Computed values

Zr<sub>2</sub>ScSi<sub>3</sub> in P2<sub>1</sub>/m
functional: PBE
magnetization M: 0.00 μ_B/atom

NaCrMo3N5 in R3m
functional: r2SCAN
heat of formation: -0.63 eV per atom

PtNi<sub>3</sub> in I4/mmm
functional: PBE
volumetric mass density: 12.63 g/cm^3
E<sub>compound</sub> − E<sub>competing</sub> phases: -24 meV/atom
cohesive energy per atom: 5.02 eV per atom
D(E<sub>F</sub>): 1.51 per eV per atom

ZnNaPO<sub>4</sub> in Cmcm
functional: PBEsol
magnetization M: 0.00 μ_B/atom

OsSBr<sub>7</sub> in Cm
functional: r²SCAN+rVV10
magnetization M: 0.00 μ_B/atom

Ti<sub>2</sub>SeS<sub>3</sub> in Cm
functional: r²SCAN+rVV10
volumetric mass density: 3.74 g/cm^3
E<sub>compound</sub> − E<sub>competing</sub> phases: 2 meV/atom
cohesive energy per atom: 5.09 eV per atom

WLiN<sub>2</sub> in P6<sub>3</sub>/mmc
functional: r2SCAN
B<sub>0</sub>: 181 GPa

ZnCo<sub>6</sub>Th<sub>12</sub> in Im-3
functional: r2SCAN
volumetric mass density: 11.02 g/cm^3
cohesive energy per atom: 5.41 eV per atom
D(E<sub>F</sub>): 0.924 per eV per atom

Pa<sub>3</sub>Fe<sub>4</sub>KO<sub>12</sub> in Amm2
functional: r²SCAN+U
heat of formation: -2.77 eV per atom

FeCdS<sub>2</sub> in R-3m
functional: r2SCAN
magnetization M: 0.00 μ_B/atom

AuErGe in P6<sub>3</sub>mc
functional: PBE
average volume per atom: 20.8 Å^3/atom

Co<sub>4</sub>KS<sub>4</sub> in Cmmm
functional: r2SCAN
volumetric mass density: 3.60 g/cm^3
E<sub>compound</sub> − E<sub>competing</sub> phases: 61 meV/atom
cohesive energy per atom: 4.09 eV per atom
D(E<sub>F</sub>): 0.19 per eV per atom